First-principles data

## orthorhombic TlMgCl<sub>3</sub> (thallium magnesium trichloride) in Pnma, no. 62
HSE06 hybrid DFT results
calculated lowest direct bandgap: 4.21 eV

## tetragonal SnHgCs<sub>2</sub> in P-4m2, no. 115
r2SCAN meta-GGA results
formation energy: -0.27 eV/atom

## rhombohedral MnBaCl<sub>6</sub> in R-3, no. 148
DFT (PBE) results
net magnetization: 0.00 Bohr magnetons per atom

## Na6Cd2S5 in Imm2
r2SCAN meta-GGA results
net magnetization: 0.00 Bohr magnetons per atom

## orthorhombic In<sub>4</sub>Zn<sub>2</sub>Rh<sub>9</sub>Ba<sub>3</sub> in Cmmm, no. 65
r2SCAN meta-GGA results
bulk modulus K: 109 GPa

## Ba3PH3 in Pm-3m
r2SCAN+rVV10 results
crystal density: 3.19 g/cm3
decomposition energy ΔE<sub>d</sub> (compound minus competing phases): 263 meV/atom
cohesive energy E<sub>c</sub>: 3.09 eV/atom

## FeCrO3 in R3c
HSE06 hybrid DFT results
net magnetization: 0.00 Bohr magnetons per atom

## tetragonal CoFe<sub>3</sub>Mn<sub>2</sub> in P4mm, no. 99
r2SCAN meta-GGA results
volume per atom: 12.2 Å3/atom

## cubic NaCrS<sub>2</sub> (sodium thiochromite) in Fd-3m, no. 227
r2SCAN meta-GGA results
largest local moment: 2.86 μB
magnetization: 0.50 T
E(lowest non-FM order) − E(FM): 20 meV per magnetic atom
experiment: NaCrS2 (R-3m): ordered moment = 2.48 μB (for Cr, powder neutron diffraction)

## orthorhombic Ni<sub>4</sub>BP in Pmc2<sub>1</sub>, no. 26
r2SCAN meta-GGA results
volume per atom: 9.7 Å3/atom

## CsTaSe5 in P21
r2SCAN+rVV10 results
crystal density: 5.34 g/cm3
decomposition energy ΔE<sub>d</sub> (compound minus competing phases): 102 meV/atom
cohesive energy E<sub>c</sub>: 3.97 eV/atom

## ScNbTc4 in F-43m
r2SCAN meta-GGA results
volume per atom: 16.3 Å3/atom

## hexagonal Ag<sub>3</sub>NaSeS in P-6m2, no. 187
r2SCAN meta-GGA results
formation energy: -0.44 eV/atom

## orthorhombic Al<sub>2</sub>EuSe<sub>4</sub> in Cccm, no. 66
r2SCAN+rVV10 results
formation energy: -1.43 eV/atom

## triclinic S<sub>2</sub>O<sub>3</sub>F<sub>4</sub> in P-1, no. 2
r2SCAN+D4 results
net magnetization: 0.00 Bohr magnetons per atom

## FeIrSi in Pnma
r2SCAN meta-GGA results
volume per atom: 13.7 Å3/atom

## Ba4O3(OH)2 in P-3m1
HSE06 hybrid DFT results
calculated bandgap energy: 3.81 eV

## monoclinic Rb<sub>2</sub>TeO<sub>3</sub> (rubidium tellurite) in C2/m, no. 12
r2SCAN meta-GGA results
formation energy: -1.60 eV/atom

## Cs2PdSe4 in C2/m
r2SCAN+rVV10 results
energy released on O<sub>2</sub> uptake: 3.29 eV per molecule
gravimetric O<sub>2</sub> uptake in the first step: 3.1 %

## CaMn2O4 in C2221
r2SCAN+U+rVV10 results
largest local moment: 3.31 μB
magnetization: 0.00 T
E(lowest non-FM order) − E(FM): -11 meV per magnetic atom
experiment: CaMn2O4 (orthorhombic, Pbcm): ordered moment = 3.6 μB (for Mn, 4.2 K)

## orthorhombic Cd<sub>2</sub>IrCa in Cmcm, no. 63
r2SCAN meta-GGA results
volume per atom: 21.8 Å3/atom

## KIr4SiAs2 in P4/mmm, no spin
r2SCAN meta-GGA results
volume per atom: 18.8 Å3/atom

## hexagonal InAg<sub>4</sub>Sm in P6<sub>3</sub>mc, no. 186
r2SCAN meta-GGA results
remark: 4f levels left out
calculated bandgap energy: 0.00 eV

## monoclinic FeCoF<sub>6</sub> in P2<sub>1</sub>/c, no. 14, transition: Néel
r2SCAN+U fit to orders results
θ<sub>CW</sub> (fit to energies of magnetic configurations): -602 K
spin-wave bandwidth from exchange constants fitted to magnetic orderings: 84 meV
magnon speed from a fit to the energies of magnetic configurations: 22.1 km s⁻¹